Calculated properties

| compound | system | method | remark | equilibrium charge state for any Fermi level position in the Si gap [e] |
|---|---|---|---|---|
| near-interfacial B_Si defect with H incorporated in Si4O5N2-on-Si(001) | 3.5 Å into the Si from interface 1 | HISS | one site in one model; shallow levels aren't counted | 0.00 |
| near-interface Si dangling bond (back bonds to two Si, one O) with Cl added, HfO2/SiO2 on Si(001) | 0.5 Å into the Si from interface 4, the lower (001) face of Si against SiO2 | HISS | one site in one model; shallow levels aren't counted; a lower structure may be missing | 0.00 |